Computed values

When a single Al atom adsorbed on Ti(0001) at a biaxial strain of −3% is calculated with PBEsol (remark: probably depends on the cell's size; the program warned about an electronic state; the clean slab's structure differs between functionals), the dTS(ad–Ti), shortest, lowest-barrier hop is 2.60 Å, the perpendicular height at the transition state for the most favourable hop, referenced to the clean surface's highest atom is 1.63 Å and the absolute Hirshfeld spin moment of the adatom at the saddle point of the easiest hop is 0.00 μ_B.